DFT results

C10F8 [P21/c], at 1 GPa by PET-OMat-S+D3(BJ) (machine-learned potential) (remark: without LO-TO splitting) → highest phonon wavenumber at q = 0 (without LO–TO splitting) 1611 cm⁻¹
trigonal ordered In0.5Ga0.5N [P3m1, trigonal] by DFT-r2SCAN → a 3.365 Å, unit cell dimension c 11.02 Å, mass density 6.534 g cm⁻³, mean nearest-neighbour distance 2.014 Å
hexagonal In3Sn [P6_3/mmc, hexagonal] by DFT-PBEsol → V/N 25.6 Å³ per atom
K2SnBr6 [I4/m], on the lattice of K2GeBr6 by DFT-HSE06 → mean nearest-neighbour distance 2.787 Å, average Sn-site bond length (6 nearest neighbors) 2.606 Å